First-principles data

rhombohedral Mg4N8Nb3Ti (R-3m); DFT-r2SCAN; colour parameter L* 56; CIELAB red-green coordinate a* -6; CIE b* -14; chroma C* 15